Calculated properties

Task: estimate the r2SCAN+rVV10 result for monoclinic Bi₃PS₃ in P2₁/m (remark: has imaginary modes; without LO-TO splitting).
Answer: highest zone-center phonon frequency 311 cm⁻¹

Task: estimate the r2SCAN result for rhombohedral Ta₃AsP₆O₂₄ in R3 (remark: without LO-TO splitting).
Answer: highest zone-center phonon frequency 1259 cm⁻¹

Q: What does r2SCAN give for cubic Y₆Pt₁₃Al₄ in Im-3m (remark: without LO-TO splitting)?
A: The highest zone-center phonon frequency is 362 cm⁻¹.

Task: estimate the r2SCAN result for tetragonal Ag₂AlBS₄ in I-4 (remark: without LO-TO splitting).
Answer: highest zone-center phonon frequency 604 cm⁻¹

Task: estimate the r2SCAN result for Remeika phase Y₃Co₄Ge₁₃ (remark: has imaginary modes; without LO-TO splitting).
Answer: highest zone-center phonon frequency 277 cm⁻¹

Q: What does r2SCAN+U give for MgFeSiO₄ olivine (remark: without LO-TO splitting)?
A: The highest zone-center phonon frequency is 954 cm⁻¹.

Q: What does r2SCAN+rVV10 give for rhombohedral Ba₃LaYS₆ in R-3c (remark: without LO-TO splitting)?
A: The highest zone-center phonon frequency is 314 cm⁻¹.

Q: What does r2SCAN+rVV10 give for BaYAuTe3 in Cmcm (remark: has imaginary modes; without LO-TO splitting)?
A: The highest zone-center phonon frequency is 166 cm⁻¹.

Q: What does r2SCAN give for orthorhombic CaMgB₁₄ in Imma (remark: without LO-TO splitting)?
A: The highest zone-center phonon frequency is 1021 cm⁻¹.

Q: What does r2SCAN give for monoclinic Ca₄TbO(BO₃)₃ in Cm (remark: without LO-TO splitting)?
A: The highest zone-center phonon frequency is 1354 cm⁻¹.

Task: estimate the r2SCAN result for orthorhombic RbTaWO₆ in Ima2 (remark: without LO-TO splitting).
Answer: highest zone-center phonon frequency 973 cm⁻¹

Q: What does r2SCAN+rVV10 give for orthorhombic CaYAgTe₃ in Pnma (remark: without LO-TO splitting)?
A: The highest zone-center phonon frequency is 196 cm⁻¹.

Q: What does r2SCAN give for hexagonal Laves phase ZrAl₂ (remark: without LO-TO splitting)?
A: The highest zone-center phonon frequency is 482 cm⁻¹.

Q: What does r2SCAN give for cubic CuZnCr₄Se₈ in F-43m (remark: without LO-TO splitting)?
A: The highest zone-center phonon frequency is 285 cm⁻¹.

Q: What does r2SCAN give for alpha-SrCN2 in Pnma (remark: without LO-TO splitting)?
A: The highest zone-center phonon frequency is 2059 cm⁻¹.

Q: What does r2SCAN give for monoclinic BaMgP₂O₇ in P2₁/c (remark: without LO-TO splitting)?
A: The highest zone-center phonon frequency is 1209 cm⁻¹.